formula  symmetry  method  atomic volume [Å³ per atom]
In₂PdPt  Fm-3m, #225  DFT-PBEsol  17.3